Calculated properties

NaPbSb (P63mc) by GGA-PBEsol → heat of formation -0.18 eV atom⁻¹
AsLi3O4 (I-42m) by GGA-PBEsol → heat of formation -1.96 eV atom⁻¹ [measured: AsLi3O4 (Pmn21): formation enthalpy = -1702.4 kJ/mol (298 K)]
CoGaRuZr (F-43m) by PET-OMat-S (machine-learned potential) → GH 79.54 GPa, modulus of elasticity (Hill average) 207.8 GPa, C11 278.8 GPa, C12 129.0 GPa, C44 82.80 GPa, polycrystalline Poisson's ratio ν (Hill average) 0.306
A15 IrV3, strained +2.25% in shear between [001] and [110] by r²SCAN (remark: without LO-TO splitting) → highest optical phonon frequency at Γ 344 1/cm
AuHfIn (F-43m) by HSE → calculated Eg^dir 1.175 eV
Br4Na2Sr (C2/m) by r²SCAN → heat of formation -2.13 eV atom⁻¹
TiSnPtS6 (R3) by HSE06+D3(BJ) → atomic volume 19.5 A^3/atom
AlHf4Ru (I422) by HSE → calculated Eg 0.00 eV
CaNa2SSnTe3 (Cm), under biaxial strain of +2% in the (100) plane by GGA-PBEsol → lowest optical-branch frequency at the BZ center (negative for an imaginary mode) 25.81 1/cm
ordered In0.25Al0.75N (Amm2), uniaxial strain ε = -0.8% along [100] by HSE → calculated Eg^dir 3.150 eV
C2Ta3Ti (P-3m1) by GAM → atomic volume 13.4 A^3/atom
MnNi5P (P4/mmm) by r²SCAN → atomic volume 11.4 A^3/atom
Ti2RuCu (Fm-3m) by GGA-PBEsol (remark: without LO-TO splitting) → highest optical phonon frequency at Γ 257 1/cm
Mg2LaScMn4Al2 (C222) by r²SCAN → net magnetic moment μ 0.88 μB per atom
AlInIr6V4 (I4/mmm) by PET-OMat-S (machine-learned potential) (remark: doubtful: the cell and its end members may not have kept one structure) → mixing energy relative to V2Ir3Al and V2Ir3In in the P4/mmm structure 34.62 meV per atom
Ti2Rh (I4/mmm), -3% uniaxial strain along [001] by AM05 → atomic volume 14.6 A^3/atom